Computed values

SrAlSiN₃ (No. 4) by r²SCANh => calculated band-gap energy 4.6 eV